First-principles data

1. TaB2 (space group P6/mmm, no. 191), Cd diffusion by exchange with a vacancy, Ta-site substitutional–vacancy pair, vacancy also on the Ta site: PBEsol on r²SCAN geometries (remark: not checked against measurements; a structure wasn't relaxed in its final electronic state; activation energies built on it missed their lab check) migration barrier (within the (001) plane) 6.25 eV, upper bound on the migration barrier (in all three dimensions) 8.44 eV, top of the highest hop in which the guest moves (above the lowest guest-vacancy pair) 0.65 eV
2. RhAl (space group Pm-3m, no. 221), Co diffusion by exchange with a vacancy, Rh-site substitutional–vacancy pair, vacancy also on the Rh site: RPBE on r²SCAN geometries (remark: not checked against measurements; an upper bound; activation energies built on it missed their lab check) migration barrier (in all three dimensions) 3.21 eV, top of the highest hop in which the guest moves (above the lowest guest-vacancy pair) 3.17 eV
3. diffusion of the interstitial O along the Σ5 (210)[001] symmetric tilt grain boundary in L12 Al3Sc: DFT-PBEsol (remark: not checked against measurements) migration barrier (along [001]) 0.62 eV, migration barrier (along [1-20]) 0.66 eV, migration barrier in the easiest direction minus the bulk's 0.20 eV, migration barrier in the easiest direction minus the bulk's, plus the segregation energy -0.52 eV
4. Ni2Al3 (space group P-3m1, no. 164), Bi diffusion by exchange with a vacancy, from substitutional Bi on the Ni sublattice plus an Ni vacancy, the most stable pair having Bi on an Al site: DFT (r2SCAN) (remark: not checked against measurements; an upper bound; activation energies built on it missed their lab check) migration barrier (within the (001) plane) 3.29 eV, upper bound on the migration barrier (in all three dimensions) 3.92 eV, top of the highest hop in which the guest moves (above the lowest guest-vacancy pair) 2.93 eV
5. Ta4N5 (space group I4/m, no. 87), Mg_i migration: RPBE on r²SCAN geometries (remark: not checked against measurements; a lower path may be missing) migration barrier (along [001]) 4.38 eV, upper bound on the migration barrier (in all three dimensions) 4.88 eV, solution energy at the highest saddle (against bulk Mg) 4.40 eV
6. Mo2C (space group Pbcn, no. 60), Ga_i migration, cell edges ordered a < c < b: optB86b-vdW on r²SCAN geometries (remark: not checked against measurements) migration barrier (along [001]) 1.31 eV, migration barrier (in all three dimensions) 2.17 eV, solution energy at the highest saddle (against bulk Ga) 5.75 eV
7. diffusion of the O self-interstitial along the (10-14) twin boundary in corundum Al2O3, charge state 0: DD-PBE0 (remark: the same calculation in r2SCAN missed its lab check) migration barrier (along [-12-10]) 2.43 eV, migration barrier (along [-2021]) 2.43 eV, migration barrier in the easiest direction minus the bulk's 0.77 eV, migration barrier in the easiest direction minus the bulk's, plus the segregation energy -1.40 eV